According to PBEsol on HSE06 geometries, the S_C–V_Si pair in 4H-carborundum (4H polytype, charge -1, spin 1/2, on the hexagonal site of C and the quasi-cubic site of Si, about C1 symmetry, nucleus: Si with 4 C at 1.85 to 1.89 Å, 1.85 Å from the atom with the most spin) (remark: the isotropic part lacks core polarization) has a ²⁹Si Fermi contact term of 21.4 MHz and a silicon-29 dipolar hyperfine coupling constant (A∥ − A_iso)/2 of 0.91 MHz. At the hybrid DFT (HSE06) level, Bi on Si's site next to Se on Si's site in diamond cubic Si in Fd-3m (charge 0, spin 1/2, about C3v symmetry, nucleus: Si with 4 Si at 2.35 to 2.36 Å, 3.85 Å from the atom with the most spin, mean of 3 alike) (remark: probably depends on the cell's size; the isotropic part lacks core polarization) shows a ²⁹Si Fermi contact term of -13.5 MHz and a silicon-29 dipolar hyperfine coupling constant (A∥ − A_iso)/2 of -0.78 MHz.